Calculated properties

Task: estimate the PBEsol result for rhombohedral MgGe2Zn2O5 (R3m) (remark: without LO-TO splitting).
Answer: top zone-centre optical mode 573 cm^-1

Task: estimate the rev-vdW-DF2 result for tetragonal AgInI4 (I-4) (under 3 GPa).
Answer: theoretical direct gap Eg,dir 1.562 eV

Task: estimate the PET-OMat-S (machine-learned potential) result for CaP (C2/m).
Answer: atomic volume 22.7 A^3/atom

Q: What does PBEsol give for tetragonal Sr4GeS5 (I4) (under 2 GPa)?
A: The lowest optical-branch frequency at the BZ center (negative for an imaginary mode) is 58.80 cm^-1, the relative permittivity εr (electronic contribution, averaged over directions) is 6.032, the static refractive index n(0) averaged over directions is 2.456 and the Δn (ne − no) is -0.030.

Q: What does PBEsol give for cubic HfAu2In (Fm-3m) (remark: without LO-TO splitting)?
A: The top zone-centre optical mode is 128 cm^-1.

Task: estimate the PBEsol result for monoclinic MgPb3S4 (C2/m) (remark: without LO-TO splitting).
Answer: top zone-centre optical mode 252 cm^-1

Task: estimate the HSE06 result for Sr2PdZnN (P4/mmm).
Answer: elastic stiffness c33 115.0 GPa, elastic stiffness c44 31.68 GPa, polycrystalline Poisson's ratio ν (Hill average) 0.255, longitudinal wave velocity of the polycrystalline aggregate 4.190 km/s, vt (polycrystal) 2.402 km/s and elastic Debye temperature θD 284.5 K

Q: What does LDA give for triclinic K2InBiI4Br2 (P1)?
A: The electron effective mass m* is 0.23 m₀.

Task: estimate the PBEsol result for cubic Ba3AsBr3 (Pm-3m).
Answer: electron effective mass m* 0.36 m₀

Q: What does r2SCAN give for orthorhombic Ge5Si2C (Cmm2) (under 8 GPa)?
A: The a is 7.327 angstrom, the b is 7.375 angstrom, the c-axis length is 5.190 angstrom, the theoretical density is 5.108 g/cm3, the average nearest-neighbor distance is 2.122 angstrom and the distance from carbon to the closest atom in its first coordination shell is 1.959 angstrom.

Task: estimate the r2SCAN+SOC result for tetragonal SrZn4Si3 (P4/mmm).
Answer: DOS within ~0.2 eV of EF 0.213 states/eV per atom

Q: What does PBEsol give for orthorhombic CsMgAuTe2 (Cmme)?
A: The static dielectric constant ε0 is 10.8.